Computed values

compound	space group	theory	result
MnCoAl2	P4/mmm	r²SCAN	mass per unit volume 5.62 g/cm^3; decomposition energy (negative if stable) 20 meV per atom; crystal binding energy relative to isolated atoms 4.20 eV per atom; density of states at the Fermi level 0.33 per eV per atom
CsSb2S4	P-1	r²SCAN	E_form -0.6 eV per atom